Simulation summary

When GaRh3Mg3 (I4mm) is calculated with DFT-LDA, the formation enthalpy is -0.54 eV atom⁻¹.

When V3CoO8 (Iba2) is calculated with r2SCAN+U, the atomic volume is 12.3 Å3/atom.

When Sc3SiC (P4/mbm) is calculated with r²SCAN, the γ (most stable face and termination) is 1.10 J/m2 and the work function of the most stable termination of the lowest-energy surface is 3.07 eV.

We ran HSE on Gd2SCl4 (C2/c) and found that its calculated direct gap Eg^dir is 4.68 eV.